Simulation summary

crystal; space group; system; functional; remark; surface energy [J m⁻²]
calcium titanium oxide (Ca6TiO8); #225; (3 1 1) face; r2SCAN; -; 1.38
Sc12Cu5In intermetallic; #71; (0 0 1) face; r2SCAN; -; 1.49
LiNbO3-type PbZnO3(10-17) slab; -; -; r2SCAN+rVV10; may be polar; 1.49
Lu3Fe7Co2; R-3m; (0001) surface, another cut; r2SCAN; -; 2.02